According to transition-state theory on optB88-vdW//r²SCAN+rVV10, the reaction [C2H3O2]* + MoCl5 → Cl* + [C2H3O2]MoCl4 at a full inhibitor layer of acetic acid (bound by AcOH + OH* → C2H3O2* + H2O; 3.4 per nm²), less one molecule per cell, on a-SiO2 (4.1 OH/nm²) (1.45 nm² periodic slab, gas held at 10 Pa) (remark: not checked against measurements; an unconfirmed saddle; one patch of a glass that a learned potential made; the slab has a lower form; with estimated vibrations) has a log10 of the net rate per site in s⁻¹, ignoring competing reactions (250 °C) of -4.6, a log10 of the net rate per site in s⁻¹, ignoring competing reactions (400 °C) of -3.7 and a log10 of the net rate per site in s⁻¹, ignoring competing reactions (550 °C) of -3.2.
According to HSE, the C_N-Va_N associate in AlN (charge +1, spin 1/2, about Cs symmetry, nucleus: Al with 2 N at 1.84 Å and 1 C at 1.85 Å, 3.47 Å from the atom with the most spin) (remark: the isotropic part lacks core polarization) has an isotropic ²⁷Al hyperfine coupling a of -21.7 MHz and an axial ²⁷Al hyperfine coupling b (A∥ = a + 2b) of 3.86 MHz.
According to RPBE on r²SCAN geometries, vacancy-mediated Li diffusion in TaSi2 in No. 180 (replacing silicon, with a silicon-site vacancy as its partner) (remark: the same calculation in r2SCAN missed its lab check; a lower, disordered structure isn't counted) has an activation energy of diffusion at a fixed vacancy concentration of 0.76 eV.
At the optB88-vdW//rev-vdW-DF2 level, the reaction WHCp2* → WCp2* + H* on W(110) (remark: the same calculation in rev-vdW-DF2 missed its lab check) shows an activation barrier from the adsorbed reactant of 0.18 eV.
At the one-shot HSE06 on r²SCAN+rVV10 orbitals and geometries level, a free-standing (112) slab of tetragonal (P42/nmc) Hf0.5Zr0.5O2 with 8 cation layers (indexed with a = 3.6 Å, b = 3.6 Å, c = 5.2 Å, Hf and Zr on alternating planes, each surface with 1 NH in place of O per 37 Å²) (remark: not checked against measurements; it may have no barrier to the lower form; sensitive to the arrangement of H; only metastable; the k-mesh can miss a band edge) shows an electron affinity (from the bulk band edge, face with the higher vacuum level) of 1.91 eV and an electron affinity (from the bulk band edge, face with the lower vacuum level) of 1.21 eV.
According to RPBE ΔSCF on r²SCAN+rVV10 geometries, a surface Si atom (bonded to 3 Co and 2 Si, and to N of the adsorbate; level with the adsorbate-free surface's top heavy atom; one of 2 alike) beside reacted Sn(NMe2)4 (split into C6H18N3Sn (on Co and Si) and C2H6N (on Si)) on CoSi2(111) (bare, Si-Co-Si termination) (θ = 0.91 nm⁻²) (remark: its lab check passed, but had no case like this; other products may be lower) has a core-level Si 2p3/2 binding energy (from the Fermi level, calibrated to one measured line) of 99.51 eV and a core-level Si 2p3/2 binding-energy shift (relative to the substrate's own line) of 0.02 eV.
According to CCSD(T)//ωB97X-D3(BJ), the gas-phase dissociative ionization e⁻ + FeF(CO) → Fe(CO)⁺ + F + 2 e⁻ (remark: not checked against measurements) has a thermochemical threshold energy at 0 K of 12.53 eV.
According to r²SCAN, a Zn atom (bonded to 4 O; 3.36 Å from the defect) at an O vacancy holding two H (charge +2; as one H on metal and a hydroxyl; the missing O was bonded to 2 In and 1 Zn; nearest metals In at 2.1 Å, Zn at 2.1 Å, In at 2.2 Å, Ga at 2.9 Å and Zn at 3.4 Å) in InGaZnO4 quenched into the amorphous state at 3 K ps⁻¹ (remark: not checked against measurements; a learned potential made the glass; without the cell's charged background, about 0.2 eV higher per unit of positive charge; with the core hole its sign may differ) has an initial-state Zn 1s binding-energy shift (relative to its element's mean in the defect-free film) of 0.50 eV and an initial-state Zn 1s binding-energy shift (relative to the same atom without the defect) of 0.14 eV.
At the transition-state theory on rev-vdW-DF2//r²SCAN+rVV10 level, the reaction [C4H9O3P]H* + HfCl4 → [C4H9O3P]HfCl3* + HCl at a full inhibitor layer of butylphosphonic acid (bound by BuPO3H2 + OH* → PC4H10O3* + H2O; 3.3 per nm²), less one molecule per cell, on a-HfO2 (6.7 OH/nm²) (1.19 nm² periodic slab, gas held at 10 Pa) (remark: not checked against measurements; one patch of a glass that a learned potential made; the reference layer relaxed to a lower form; with estimated vibrations) shows a log10 of the rate constant of the reaction from the adsorbed state in s⁻¹ (250 °C) of 4.6.
At the r²SCAN+rVV10 level, hexafluoroacetylacetone (enol) adsorbed on fluorinated α-Al2O3(0001), with 15.3 bridging F per nm² (undissociated, 0.73 molecules/nm²) shows a deformation energy of the surface of 0.01 eV, a deformation energy of the adsorbate of 0.03 eV, an interaction energy of the deformed adsorbate and surface of -0.61 eV and a nonlocal dispersion term of the adsorption energy of -0.43 eV.
At the transition-state theory on r²SCAN+rVV10 level, dicobalt hexacarbonyl tert-butylacetylene adsorbed on bare Ru(0001) (1.01 nm² cell) (remark: the adsorbed molecule has a nearly broken bond) shows a Arrhenius activation energy of molecular desorption (250 °C) of 7.37 eV, a log10 of the prefactor of molecular desorption in s⁻¹ (250 °C) of 23.2, a log10 of the rate constant of molecular desorption in s⁻¹ (150 °C) of -64.7, a log10 of the rate constant of molecular desorption in s⁻¹ (250 °C) of -47.8, a log10 of the rate constant of molecular desorption in s⁻¹ (350 °C) of -36.5 and a log10 of the rate constant of molecular desorption in s⁻¹ (450 °C) of -28.3.
At the GGA-PBEsol level, S_Si at the CoSi2(111)/Ru(0001) coincidence interface (Si-terminated CoSi2) (one impurity atom per 0.86 nm², near-coincidence match of 7:13 surface cells, in-plane rotation 5.2°, misfit accommodated by straining the ruthenium 2% and 2%) (remark: the same calculation in r2SCAN missed its lab check; an idealized interface, with no sites tried inside the Ru; the conductor would break within itself first) shows a Rice-Wang change in the work of separation per solute atom (negative if embrittling) (solute on the Ru fracture surface) of -1.65 eV.
According to r²SCAN+rVV10, a wurtzite-phase AlN(0001) layer between two vanadium (110) contacts held at the same potential (8 cation layers thick, bcc V strained to match the film, abrupt interfaces, single domain) (remark: not checked against measurements) has an out-of-plane zero-field polarization of the structure in the film's middle (counted from the layered hexagonal structure) of 138.3 μC/cm², an electric displacement field in the film's middle of 141.0 μC/cm², an out-of-plane strain in the film's middle (relative to the bulk at the same in-plane lattice) of 0.3 % and a mean out-of-plane polar cation-anion offset in the bulk of 0.59 Å.
At the r²SCAN level, an O atom (bonded to 2 In, 1 Ga and 1 Zn; 3.89 Å from the defect) at an O vacancy holding one H (charge +1; as H on metal; the missing O was bonded to 1 Ga and 2 Zn; nearest metals Zn at 1.9 Å, Ga at 1.9 Å, Zn at 2.3 Å, Zn at 3.5 Å and In at 3.6 Å) in a-InGaZnO (In:Ga:Zn = 1:1:4) (remark: not checked against measurements; a learned potential made the glass; without the cell's charged background, about 0.2 eV higher per unit of positive charge; with the core hole its sign may differ) shows an initial-state O 1s binding-energy shift (relative to its element's mean in the defect-free film) of 0.54 eV and an initial-state O 1s binding-energy shift (relative to the same atom without the defect) of -0.01 eV.
According to PBEsol on r²SCAN geometries, an additional silver atom in the amorphous Ta50C25N25 matrix (relaxation started from the biggest holes in the network, averaged over sites) (remark: not checked against measurements; a learned potential made the glass; the glass settled further at some sites) has a solution energy (against bulk Ag) of 1.64 eV.
According to ωB97M-V//ωB97X-D3(BJ), the gas-phase dissociation AlBr3(py) → AlBr2(py) + Br (py: pyridine) (remark: not checked against measurements) has a bond dissociation energy at 0 K of 4.61 eV.
At the G0W0@r²SCAN + r²SCAN relaxation energies level, the point defect As_Ga in GaAl7N8 in No. 8 (ordered alloy) (remark: the host's gap may be too narrow; not converged with the cell's size; not checked against measurements) shows a transition level above valence band (+2/0) of 3.49 eV.
At the r²SCAN ΔSCF on r²SCAN+rVV10 geometries level, a surface Mg atom (bonded to 5 O, and to F of the adsorbate; 1.1 Å below the adsorbate-free surface's top heavy atom; one of 3 alike) beside reacted HF (split into F (on Mg) and H2O (with OH from the slab, with no bond to the surface)) on hydroxylated MgO(111) (13.1 bridging OH/nm²) (θ = 1.09 nm⁻²) (remark: its lab check passed, but had no case like this; its calibration, in a metal, may not carry over; other products may be lower) shows a core-level Mg 2p3/2 binding energy (from the vacuum level of the adsorbate-free surface, calibrated to one measured line) of 51.81 eV.
According to rev-vdW-DF2, SiH3N(CH3)2 adsorbed on Si-terminated IrSi(011) (axes b < a < c) precovered with 3.8 PF3 per nm² (supercell area of 1.57 nm²) (remark: this method missed its lab check on clean surfaces; a pose with a barely broken bond is lower; an adsorbed state may be short-lived; it may split as it lands) has a change in adsorption energy from the clean surface (positive if weaker) of 0.76 eV.
According to r²SCAN+rVV10 with PBEsol's Born charges and ε∞, perovskite SrTiO3 ((111) film clamped to the lattice of CaRuO3, space group P-1, pseudocubic axes a ≤ b ≤ c, single domain at 0 K and fixed strain) (remark: this method missed its lab check; functionals disagree over twofold along one direction; omits the quantum motion that keeps real SrTiO3 non-polar) has a mean static permittivity of 281, a static permittivity normal to the film of 437, a static permittivity along a of 290, a static permittivity along b of 283 and a static permittivity along c of 271.
According to harmonic transition-state theory on r²SCAN+rVV10//rev-vdW-DF2, the surface step NH2* + O* → NH* + OH* on the (211) face of iridium (remark: the same calculation in rev-vdW-DF2 missed its lab check on barriers; the barrier may be too low, as DFT didn't follow the whole path; a much lower path may exist) has a log10 of the forward rate constant in s⁻¹ (200 °C, per site at unit coverages) of -5.7, a log10 of the forward rate constant in s⁻¹ (300 °C, per site at unit coverages) of -2.5, a log10 of the forward rate constant in s⁻¹ (400 °C, per site at unit coverages) of -0.2 and a log10 of the backward rate constant in s⁻¹ (300 °C, per site at unit coverages) of 0.1.
At the r²SCAN level, the Σ5 (310)[001] symmetric tilt grain boundary in bcc Mo (pulled along its normal at 0 K with the lateral lattice held, 26-site bicrystal 3.2 Å across at its narrowest with boundaries 13 Å apart, 450 eV cutoff, strain counted from the clean bicrystal's length, tension positive) (remark: not fully relaxed) shows a normal stress (at 15% strain) of 19.9 GPa.
According to r²SCAN, a Zn atom (neighbours O at 1.91, 1.94, 2.00 and 2.13 Å; nearest metal Zn at 2.77 Å; 5.2 Å from the defect) at an O vacancy (charge +1; the missing O was bonded to 1 Ga and 3 Zn; nearest metals Ga at 1.9 Å, Zn at 2.5 Å, Zn at 2.6 Å, Zn at 2.7 Å and Ga at 3.6 Å) in gallium zinc oxide (amorphous, 1 Ga per 1 Zn) (remark: a learned potential made the glass; this form is never the stable one in HSE06) has a net s spin on the atom (in its PAW sphere) of 0.002 electrons, a net p spin on the atom (in its PAW sphere) of 0.002 electrons and a net d spin on the atom (in its PAW sphere) of 0.002 electrons.
According to LAK, YPt2 in No. 227 (r2SCAN-optimized geometry) has a ballistic conductance per area (across the (001) plane) of 0.408 ×10¹⁵ S/m², a ballistic conductance per area (across the (110) plane) of 0.429 ×10¹⁵ S/m² and a ballistic conductance per area (across the (111) plane) of 0.439 ×10¹⁵ S/m².
At the LAK level, HfMoP in No. 189 (r2SCAN-optimized geometry) shows a ballistic conductance per area (across the (0001) plane) of 0.384 ×10¹⁵ S/m², a ballistic conductance per area (across the (10-10) plane) of 0.221 ×10¹⁵ S/m², a ballistic conductance per area (across the (11-20) plane) of 0.221 ×10¹⁵ S/m² and a ballistic conductance per area (across the (10-11) plane) of 0.351 ×10¹⁵ S/m².
According to RPBE//r²SCAN+rVV10, the reaction Cr(hfac)* + Hhfac(g) → Cr(hfac)2* + H* (on O) at a top Cr atom (originally bonded to 5 O) on adsorbate-free Cr2O3(01-12) (1.32 nm² supercell) (remark: not checked against measurements; a state may be metastable; crowded by its periodic images) has a reaction energy of the ligand's uptake of -0.28 eV.
According to transition-state theory on rev-vdW-DF2//r²SCAN+rVV10 (no better than guessing on published processes), the initial uptake of MoCl5 after the inhibitor butyl(dimethylamino)dimethylsilane (100 Pa; a full layer wherever it stays) on clean Mo(110) vs. a-Si3N4 bearing 4.3 NH2/nm² and 4.3 NH/nm² (precursor pressure at the surface 10 Pa) (remark: this method missed its lab check on sticking probabilities; first steps on ideal surfaces, not a film's selectivity; one patch of a glass that a learned potential made; the slab has a lower form; this approach missed its lab check on selectivity; uptake on Mo(110) is rough; uptake on Si3N4 may be too high) has a log10 of the uptake rate on Mo(110) over that on Si3N4 (250 °C) of 0.0 and a log10 of the uptake rate on Mo(110) over that on Si3N4 (400 °C) of 0.5.
According to PBE0-D3(BJ) on r²SCAN+rVV10 geometries, the reaction Si-OH + NH3 → Si-NH2 + H2O of one molecule with one Si-OH bond in SiO2 glass with six Si atoms per OH group (represented by Si36O75H6) (breaking one 1.62 Å bond picked to give a low-energy product, where the target Si has 4 bonds to O and the outgoing O has 1 to H and 1 to Si, meeting at 114°) (remark: the glass is a bond-switching model; the highest of 2 saddles) has a calculated gap of the cell at Γ (at the transition state) of 6.47 eV.
According to r²SCAN, the alloy Cu0.25Au0.75 with atoms randomly distributed on an fcc lattice has a mean Bader charge of Au of -0.12 e and a mean Bader charge of Cu of 0.37 e.
According to r²SCAN+rVV10 with HSE06 band edges + a hydrogenic model with r²SCAN's band mass, the point defect Nb_Mo in rhombohedral MoS2 (optimal growth conditions for doping, Nb at -3.17 eV and Mo at -2.47 eV on a chemical-potential scale where the pure elements are 0) (remark: not checked against measurements) has a formation energy with Fermi level at valence band top (charge 0) of 0.12 eV.
According to transition-state theory on r²SCAN+rVV10, one HCl molecule in organosilicate glass (SiCOH) with one methyl group to each Si (modelled as Si22C22O33H66) (at one cell's bottleneck, centred 1.46 Å from the nearest atom of the undisturbed glass, closest contact H to H 2.29 Å) (remark: not checked against measurements; the glass is a bond-switching model; the top is approximate, as no saddle converged; uncertain by an order of magnitude or more; a real film may be far more permeable) has a log10 of the permeability in mol/(m s Pa) (that cell's, dilute gas, 200 °C) of -15.3 and a log10 of the permeability in mol/(m s Pa) (that cell's, dilute gas, 400 °C) of -15.0.
At the B2GP-PLYP-D3(BJ)//ωB97X-D3(BJ) level, the gas-phase dissociative electron attachment e⁻ + InH2(iPr) → InH(iPr) + H⁻ (remark: not checked against measurements) shows a thermochemical threshold energy at 0 K of 2.34 eV.